We ran r2SCAN, of the electrons alone, at long wavelengths on rhombohedral InRhO3 in R-3, #148 and found that its linear birefringence is 0.082 and its refr. index is 2.646.
We ran HSE06+D3 on rhombohedral Na2Li2CaBi2 in R-3m, #166 and found that its calculated energy gap is 1.27 eV.